DFT results

With harmonic transition-state theory on RPBE//rev-vdW-DF2, we obtain for the dissociation of adsorbed CH3C(CH2)NH2 into adsorbed CH3C(CH)NH2 and H on the Co/Si-terminated CoSi2(110) surface a log₁₀ of the forward rate constant kf (s⁻¹) at 200 °C of 0.1, a log₁₀ of the forward rate constant kf (s⁻¹) at 300 °C of 2.3, a log₁₀ of the forward rate constant kf (s⁻¹) at 400 °C of 3.9, a log10 of the backward rate constant in site⁻¹ s⁻¹ at 300 °C and unit coverages of 3.9 and a log10 of the reactive sticking coefficient at 300 °C of -11.4.
Calculations on an O atom (bonded to 2 In and 1 Ga; 3.07 Å from the defect) at an O vacancy (charge 0; the missing O was bonded to 2 In and 2 Zn; nearest metals In at 1.8 Å, In at 1.9 Å, Zn at 2.0 Å, Zn at 2.6 Å and Ga at 3.7 Å) in In-Ga-Zn oxide (amorphous, 5:1:6 metal atomic ratio) with DFT-r2SCAN (remark: not checked against measurements; a learned potential made the glass; with the core hole its sign may differ) yield a ΔEB(O 1s, initial state) with respect to the pristine-film O average of 0.30 eV and an O 1s binding energy shift without final-state effects, relative to the same atom in the absence of the defect of 0.01 eV.